First-principles data

Zr2FePtSb2 [I-42d], neutral Fe interstitial, 24-atom cell / PBEsol / theoretical largest eigenvalue gap in the neighborhood of the Fermi level: 0.416 eV / theoretical energy gap between occupied and unoccupied states: 0.416 eV